Calculated properties

crystal	space group	method	result	experiment
orthorhombic potassium copper thorium selenide (KCuThSe3)	Cmcm	r2SCAN+rVV10	mean Bader charge on potassium atoms 0.82 e; mean Bader charge on copper atoms 0.30 e; mean Bader charge on thorium atoms 2.21 e; mean Bader charge on selenium atoms -1.11 e	-
monoclinic C10H10Cl2N2O8	P2_1/c	r2SCAN+rVV10	enthalpy of formation -0.13 eV per atom	-
EuMn2Sb2	P-3m1	r2SCAN+rVV10	percentage of solar radiation absorbed by an opaque slab 63 %; luminous transmittance of a 10 nm thick film 37 %; spectral extent of optical hyperbolicity 0.00 eV; average interband contribution to Im(ε) in the 800–2500 nm range 5.1	-
orthorhombic Ti-Ni-Pt compound Ti2NiPt	Pmmn	r2SCAN meta-GGA	DOS at EF 0.42 per eV per atom	-
tetragonal Pd-Pt-Zn compound Pd2PtZn5	I4/mmm	r2SCAN meta-GGA	B0 151 GPa	-
CaPdAu6	P4/mmm	r2SCAN meta-GGA	Pd 4d electron count per atom (filled states) 9.5; DOS-weighted average of E − EF over occupied Pd 4d states -1.99 eV; Au 5d electron count per atom (filled states) 9.8; DOS-weighted average of E − EF over occupied Au 5d states -4.39 eV	-
trigonal aluminum chromium selenide (Al2Cr4Se9)	P-3c1	r2SCAN meta-GGA	average Bader volume of Al 5.6 Å³; average Bader volume of Cr 10.9 Å³; average Bader volume of Se 27.6 Å³	-
orthorhombic Y-Cu-Ga compound Y2Cu2Ga	Immm	r2SCAN meta-GGA	ρλ along the worst axis 21.7 ×10⁻¹⁶ Ω m²; spin polarization P of the electric current -4 %	-
hexagonal scandium phosphide (ScP)	P6_3/mmc	r2SCAN meta-GGA	imaginary dielectric function ε2 (interband only) at 0.5 eV 4.4; imaginary dielectric function ε2 (interband only) at 0.75 eV 1.9; imaginary dielectric function ε2 (interband only) at 1 eV 10; imaginary dielectric function ε2 (interband only) at 1.25 eV 13; imaginary dielectric function ε2 (interband only) at 1.5 eV 12; imaginary dielectric function ε2 (interband only) at 2 eV 13	-
orthorhombic potassium sodium iridium nitride (KNa2IrN2)	Pnnm	r2SCAN meta-GGA	splitting of the top two valence bands 0.00 eV	-
cubic zinc titanium oxide (Zn2TiO4)	Fd-3m	r2SCAN shifted to the HSE06 gap	static index of refraction (electronic only) 2.06; high-frequency dielectric constant 4.25; refractive index at 589 nm 2.11; V-number 33; direct absorption onset at α = 1 μm⁻¹ 5.33 eV; calculated absorption onset relative to the band gap 0.18 eV	refractive index = 2.17 (at 589 nm)
cubic rubidium silver lead fluoride (Rb2AgPbF6)	Fm-3m	r2SCAN meta-GGA	mean Bader charge on rubidium atoms 0.92 e; mean Bader charge on silver atoms 1.01 e; mean Bader charge on lead atoms 1.77 e; mean Bader charge on fluorine atoms -0.77 e	-